Computed values

fluorinated monoclinic HfO2(-111), with 18.3 F per nm², surface F atom (bonded to 2 Hf, and to Zr of the adsorbate; 0.8 Å below the adsorbate-free surface's top heavy atom) beside intact adsorbed ZrCl4, coverage 0.76 per nm² by HSE06 ΔSCF on r2SCAN+rVV10 geometries (remark: its lab check passed, but had no case like this; the surface is metastable, as it has a lower form; partly dissociated, with a bond stretched by over 18%) -> core-level F 1s binding energy (from the vacuum level of the adsorbate-free surface, calibrated to one measured line) 692.62 eV